DFT results

We ran r2SCAN+rVV10 on TiSe5 [Cmcm] and found that its magnetization M is 0.00 Bohr magnetons per atom.

When orthorhombic TiCu3Zn [Cmcm] is calculated with r2SCAN, the magnetization M is 0.00 Bohr magnetons per atom.

We ran r2SCAN+U on monoclinic ZnNbO3F [P21/m] and found that its magnetization M is 0.00 Bohr magnetons per atom.

We ran r2SCAN+rVV10 on orthorhombic Cs2Ag2F5 [Imma] and found that its magnetization M is 0.00 Bohr magnetons per atom.

When corundum (Al2O3) is calculated with PBE0, the magnetization M is 0.00 Bohr magnetons per atom.

We ran r2SCAN on ZnP [Pbca] and found that its magnetization M is 0.00 Bohr magnetons per atom.

We ran r2SCANh on tetragonal BaSr3Ti4O12 [P4/mmm] and found that its magnetization M is 0.00 Bohr magnetons per atom.

When Sc2Ni3B6 [Cmmm] is calculated with r2SCAN, the magnetization M is 0.00 Bohr magnetons per atom.

We ran r2SCAN on triclinic Sr4SnN4 [P-1] and found that its magnetization M is 0.00 Bohr magnetons per atom.

We ran r2SCAN+rVV10 on cubic V2Si2O7 [Fd-3m] (remark: the magnetic order is undecided) and found that its magnetization M is 0.36 Bohr magnetons per atom.

We ran r2SCAN on orthorhombic NaAl5Ti2O12 [Pbam] and found that its magnetization M is 0.00 Bohr magnetons per atom.

We ran r2SCAN on rhombohedral Fe4Co8Ga3Ge [R-3m] and found that its magnetization M is 1.33 Bohr magnetons per atom.

We ran r2SCAN+rVV10 on tetragonal Sc5SiTe4 [I4/m] (remark: the magnetic order is undecided) and found that its magnetization M is 0.07 Bohr magnetons per atom.

When LaAgOS [P4/nmm] is calculated with HSE06, the magnetization M is 0.00 Bohr magnetons per atom.

We ran r2SCANh on orthorhombic InBr2 [Pnna] and found that its magnetization M is 0.00 Bohr magnetons per atom.

We ran r2SCAN on hexagonal Y5Pb3 [P63/mcm] (remark: the magnetic order is undecided) and found that its magnetization M is 0.05 Bohr magnetons per atom.

We ran r2SCAN+rVV10 on monoclinic Bi4Sb3Te [Pm] and found that its magnetization M is 0.00 Bohr magnetons per atom.

We ran r2SCAN on hexagonal Tl3AsO4 [P63] and found that its magnetization M is 0.00 Bohr magnetons per atom.

We ran HSE06 on tetragonal HgBeTe2 [I-42d] and found that its magnetization M is 0.00 Bohr magnetons per atom.

When tetragonal Fe4RhSn [P4/mmm] is calculated with r2SCAN, the magnetization M is 0.00 Bohr magnetons per atom.

When tetragonal MgAl2Te4 [I-4] is calculated with r2SCAN+rVV10, the magnetization M is 0.00 Bohr magnetons per atom.

We ran r2SCAN+rVV10 on Er2GaSe [Cmcm] (remark: 4f moments left out) and found that its magnetization M is 0.00 Bohr magnetons per atom.

When orthorhombic CdAlBiTe [Pca21] is calculated with r2SCAN, the magnetization M is 0.00 Bohr magnetons per atom.

When monoclinic Ba2SrWO6 [C2/m] is calculated with r2SCAN, the magnetization M is 0.00 Bohr magnetons per atom.

When tetragonal ordered Mg0.25Cd0.75S [I-42m] is calculated with r2SCAN, the magnetization M is 0.00 Bohr magnetons per atom.

When cubic CaSmAl4 [F-43m] is calculated with r2SCAN (remark: 4f moments left out), the magnetization M is 0.00 Bohr magnetons per atom.

When tetragonal ordered Ga0.2Al0.8Sb [I-4] is calculated with r2SCAN+rVV10, the magnetization M is 0.00 Bohr magnetons per atom.

We ran r2SCAN on hexagonal HfTa3Ga2 [P-6m2] and found that its magnetization M is 0.00 Bohr magnetons per atom.

We ran r2SCAN on cubic GdCu2In [Fm-3m] and found that its magnetization M is 0.00 Bohr magnetons per atom.

We ran r2SCAN+U on huntite-type CeFe3(BO3)4 and found that its magnetization M is 0.00 Bohr magnetons per atom.

We ran r2SCAN on monoclinic Cd3Te2Se [Cc] and found that its magnetization M is 0.00 Bohr magnetons per atom.

We ran r2SCAN+rVV10 on trigonal Rb2SnAs2O6 [P-3m1] and found that its magnetization M is 0.00 Bohr magnetons per atom.